With rev-vdW-DF2, we obtain for the reaction Ir(MeCp)(cod)* → Ir(cyclo[CCH2CH2CHCHCH2CH2CH])(MeCp)* + H* on Ir(111) precovered with 3.7 NH per nm² (1.61 nm² cell, cod: 1,5-cyclooctadiene) (remark: the layer has a lower arrangement that the search missed; the search may have missed a lower arrangement of the layer) a C-H bond length in the transition state (breaking bond) of 1.71 Å, a ν_imag of the transition state (magnitude, slab frozen) of 744 cm-1, a net atomic Bader charges summed over the adsorbate in the transition state of 0.04 e and an E_ZPE(TS) − E_ZPE(IS) of -0.19 eV. Calculations on the dissociation of adsorbed (CH3)3CNH2 into adsorbed CH3C(CH2)(CH3)NH2 and H on C6H6-precovered Mo(110) (1.7 C6H6 per nm²) (1.75 nm² cell) with rev-vdW-DF2 yield a C-H bond length in the transition state (breaking bond) of 1.51 Å, a ν_imag of the transition state (magnitude, slab frozen) of 1112 cm-1, a net atomic Bader charges summed over the adsorbate in the transition state of -0.38 e and an E_ZPE(TS) − E_ZPE(IS) of -0.17 eV. With rev-vdW-DF2, we obtain for the reaction Ru(tmm)(CO)3* → Ru(CH2C(CH)CH2)(CO)3* + H* on Al-terminated RuAl(100) precovered with 6.2 CH3 per nm² (1.61 nm² cell, tmm: trimethylenemethane) (remark: the barrier may be too high, as the path starts above the reactants' lowest state; the barrier may be too low, as DFT didn't follow the whole path) a C-H bond length in the transition state (breaking bond) of 1.75 Å, a ν_imag of the transition state (magnitude, slab frozen) of 790 cm-1, a net atomic Bader charges summed over the adsorbate in the transition state of -1.35 e and an E_ZPE(TS) − E_ZPE(IS) of -0.22 eV. Calculations on the dissociation of adsorbed (CH3)3CNH2 into adsorbed CH3C(CH2)(CH3)NH2 and H on CH2CHCHCH2-precovered Ru(0001) (2.0 CH2CHCHCH2 per nm²) (1.02 nm² cell) with rev-vdW-DF2 yield a C-H bond length in the transition state (breaking bond) of 1.53 Å, a ν_imag of the transition state (magnitude, slab frozen) of 988 cm-1, a net atomic Bader charges summed over the adsorbate in the transition state of -0.12 e and an E_ZPE(TS) − E_ZPE(IS) of -0.18 eV. With rev-vdW-DF2, we obtain for the Cu(C2H5)* → Cu(C2H4)* + H* step on a θ-CuAl2(101) slab with mixed Al/Cu termination a C-H bond length in the transition state (breaking bond) of 1.71 Å, a ν_imag of the transition state (magnitude, slab frozen) of 742 cm-1, a net atomic Bader charges summed over the adsorbate in the transition state of -1.34 e and an E_ZPE(TS) − E_ZPE(IS) of -0.15 eV. Calculations on the reaction Rh(acac)(cod)* → Rh(cyclo[CCH2CH2CHCHCH2CH2CH])(acac)* + H* on Rh(211) (acac: acetylacetonate, cod: 1,5-cyclooctadiene) with rev-vdW-DF2 yield a C-H bond length in the transition state (breaking bond) of 1.59 Å and a net atomic Bader charges summed over the adsorbate in the transition state of -0.48 e.